When C15 NbCo2 in Fd-3m is calculated with DFT-r2SCAN, the density of states within about 0.4 eV of the Fermi level is 1.433 states/eV per atom.
We ran r2SCAN+rVV10 on a neutral Zn vacancy defect (site 3 of 3) in ScZn3InO6 in R3m (33-atom cell) and found that its net spin moment of the cell is 2 μB and its largest spin moment on one atom is 0.228 μB.
We ran GAM on a (101)-oriented Zr2N2O surface in I4/mmm (7.5 Å film) and found that its theoretical band gap is 2.27 eV.
When the (001) surface of InTaO4 in C2/m (19.9 Å film) is calculated with HSEsol, the electron affinity is 5.41 eV.
We ran DFT-r2SCAN on a neutral H interstitial in Cd7HgSe7Te in Cm (32-atom cell, from the pure elements) and found that its formation energy is 1.45 eV.
When a N-for-S substitution (site 1 of 3) in a sheet of TaWS3Se (1 in 18) is calculated with DFT-HSE06 (remark: doubtful), the work function is 5.75 eV.
We ran HSEsol on Sc6Rh5Ge in Immm and found that its density of states within about 0.4 eV of the Fermi level is 0.341 states/eV per atom.
We ran optB88-vdW on a neutral H interstitial in Hf9In2Al in P4/mmm (24-atom cell) and found that its density of states within about 0.4 eV of the Fermi level is 0.794 states/eV per atom.
When a neutral In vacancy (site 2 of 2) in InAlSb2 in R3m (32-atom cell) is calculated with DFT-r2SCAN, the mean outward shift of the defect site's first shell of neighbours is -0.354 Å and the largest shift of a host atom is 0.383 Å.
We ran DFT-PBEsol on a neutral O vacancy defect (next to 2 V) in Sr3HfV2O9 in P-3m1 (30-atom cell) and found that its density of states within about 0.4 eV of the Fermi level is 0.297 states/eV per atom, its spin polarisation near the Fermi level is 65.95 %, its net spin moment of the cell is 5.923 μB and its largest spin moment on one atom is 1.129 μB.
When an O-for-N substitution in antiperovskite Cr3GaN (1 in 8) is calculated with DFT (LDA), the density of states within about 0.4 eV of the Fermi level is 1.081 states/eV per atom.
When HfZr2SnSe8 in P-3m1 is calculated with r2SCAN+D3(BJ), the lattice constant a is 3.791 Å and the lattice constant c is 24.75 Å.
We ran DFT-r2SCAN on a neutral Pd vacancy defect in Ba5Pd2Au in Fmmm (32-atom cell, from the pure elements) and found that its formation energy is 1.63 eV.
When AuAg4In in P3m1 is calculated with SOGGA, the density of states within about 0.2 eV of the Fermi level is 0.275 states/eV per atom.
When Mg2Sc3Pd4 in P-3m1 is calculated with DFT-r2SCAN, the formation energy is -0.73 eV/atom.
When a (110)-oriented Ag2CdSiSe2Te2 surface in Fmm2 (9.1 Å film) is calculated with DFT (LDA) (remark: doubtful: it includes the strain energy of another functional's geometry), the surface energy is 0.51 J/m2.